First-principles data

Calculations on the (10-10) surface of Ni6Si2B (P-62m) (no spin) with r²SCAN yield a γ_surf of 2.34 J/m².
With r²SCAN, we obtain for Dy3NiGe2 (Pnma, #62) (remark: 4f moments left out; the magnetic order is undecided) a largest atomic magnetic moment of 0.08 μB, a saturation magnetic polarisation Js of 0.07 T and a modulus of the electron spin polarization P(EF) of 9 %.
With r²SCAN, we obtain for Li2PtH3 (Immm) a modulus of elasticity in shear of 34 GPa and a modulus of elasticity of 84 GPa.
Calculations on Ca2Pr3As4Br (R-3m) (temperature: 300, mass of: Ca, mass: 173.0) with Boltzmann equation in r2SCAN+rVV10, with Ca's mass set to 173 yield a mean phonon Γ/ω at room temperature (r2SCAN BTE, atomic mass of one species altered) of 1.07 %, a wave-like tunneling fraction of the lattice thermal conductivity at room temperature from the Boltzmann transport equation in r2SCAN with the mass of one element altered of 3.17 %, a relative weight of four-phonon processes in the scattering of heat-conducting phonons at room temperature after changing the mass of one atomic species (r2SCAN Boltzmann transport) of 20.6 % and a phonon MFP at 50% κL accumulation at room temperature from the r2SCAN BTE with the atomic mass of one element modified of 17.8 nm.
With r²SCAN, we obtain for Mg3GaN (Pm-3m, #221) a mean imaginary relative permittivity ε″ due to interband transitions in the 800–2500 nm range of 30.6, an average C_abs/V of a small sphere in water (λ = 700–1350 nm) of 4.4 μm² per μm³ and an average C_abs/V of a small sphere in water (λ = 400–700 nm) of 35.1 μm² per μm³.
Calculations on the (02-21) surface of CoNi (R-3m) with r²SCAN yield a WF of 4.70 eV.
With r²SCAN, we obtain for Cs5TlSc2(BO3)4 (P-1, #2) a lattice contribution to the thermal conductivity along a at room temperature (Boltzmann transport, r2SCAN functional) of 0.64 W/m-K, a κ_lat,b (300 K, BTE, r2SCAN) of 0.68 W/m-K, a c-axis lattice thermal conductivity at room temperature from the Boltzmann transport equation with r2SCAN of 0.48 W/m-K, a phonon MFP at 50% of cumulative κL at room temperature from the Boltzmann transport equation with r2SCAN of 12.7 nm, a mean κ_lat at room temperature with no phonon–isotope scattering (r2SCAN phonon BTE) of 0.60 W/m-K and a proportion of heat-carrying phonon scattering due to four-phonon interactions in an r2SCAN BTE calculation at room temperature of 17.0 %.
Calculations on ZnGa4ON4 (P6_3mc, #186) with HSE06 yield a minimum vertical separation between the two lowest conduction bands near the CBM (HSE06, up to 5 eV) of 0.38 eV.
With r2SCAN+rVV10, we obtain for a (100)-oriented Sc2HfS5 surface (C2/m, #12) an ionization potential (IP) of 6.40 eV.
Calculations on Sc3C2S2 (C2/m) with r²SCAN yield a theoretical band gap of 0.00 eV.
Calculations on bixbyite indium sesquioxide with r2SCAN+rVV10 yield a theoretical band gap of 1.65 eV. As measured, it has a band gap of 2.6 eV (cubic, indirect, forbidden).
With r2SCAN+U, we obtain for Cs2CuVO4 (C2/m, #12) a ΔEf of -2.03 eV atom⁻¹.
With the Boltzmann equation for a metal (on r2SCAN's electron-phonon coupling, with PBEsol's spin-orbit correction), we obtain for Sc4As3Te (R-3m) (spin-orbit: if heavy) a phonon contribution to the electrical resistivity at room temperature at the r2SCAN level, with any spin-orbit coupling (SOC) correction included of 29.62 uOhm cm, a minimum over directions of the phonon-limited resistivity ρ at room temperature (r2SCAN, with SOC correction if any) of 20.18 uOhm cm, a resistivity anisotropy ρ_max/ρ_min (r2SCAN, with any spin-orbit correction) of 22.88, a r2SCAN electron mean free path at room temperature, including any spin-orbit correction of 10.4 nm, an electron Drude lifetime τD at room temperature from r2SCAN, with spin–orbit correction if any of 24.2 fs and an electrical resistivity of a square nanowire 8 nm wide at room temperature (r2SCAN, with any SOC correction) of 37.9 uOhm cm.
With r²SCAN, we obtain for ZnGaSiAs3 (Cm, #8) a total magnetic moment per atom of 0.00 μB/atom.
Calculations on Sr7LaPt2 (R-3m, #166) with r²SCAN yield a mass per unit volume of 4.16 g/cm^3, a cohesive energy of 3.24 eV atom⁻¹ and a density of states at the Fermi level of 0.69 per eV per atom.
With r²SCAN, we obtain for Ni2RhIr2 (Cmcm, #63) a hyperbolic window width ΔE of 0.00 eV, a metric chroma (C*) of 2, a L* value of 87, a redness (a*) of 1, a CIELAB b* of 1 and a minimum ħω_p over polarizations of 3.40 eV.
Calculations on Mn2PdRhTe2 (P-4m2, #115) with r²SCAN yield a largest atomic magnetic moment of 4.23 μB, a saturation magnetic polarisation Js of 0.88 T, a modulus of the electron spin polarization P(EF) of 66 % and an energy gain of the FM state over the most stable alternative spin configuration of 52 meV per magnetic atom.
Calculations on Sb2TeS2 (Pnma) with r2SCAN+D4 yield a mass per unit volume of 4.86 g/cm^3 and an energy relative to competing phases of 27 meV per atom.
Calculations on LiBaIrF6 (F-43m) with r²SCAN yield a mass per unit volume of 5.80 g/cm^3, an energy relative to competing phases of 58 meV per atom and a cohesive energy of 4.59 eV atom⁻¹.
Calculations on SrSn2 (P-3m1, #164) with r²SCAN yield a B0 of 39 GPa.
Calculations on Ba3LaPd3Si20 (Pm-3n, #223) with r²SCAN yield a ΔEf of -0.37 eV atom⁻¹.
Calculations on LiNi20Si2B6 (Fm-3m, #225) with r²SCAN yield a V/N of 9.4 Å³/atom.
With Boltzmann equation in r2SCAN+U, we obtain for Tl3Ni4InO14 (R-3m) (temperature: 300) a r2SCAN+U BTE lattice thermal conductivity κ_lat at room temperature, averaged over x, y and z of 4.67 W/m-K, a mean fractional linewidth ⟨Γ/ω⟩ at room temperature from the r2SCAN+U phonon Boltzmann equation of 2.01 % and a wave-like tunneling fraction of the lattice thermal conductivity at room temperature from the Boltzmann transport equation with r2SCAN+U of 12.25 %.
Calculations on Sc6RhN4 (I4/mmm, #139) with r²SCAN yield a total magnetic moment per atom of 0.00 μB/atom.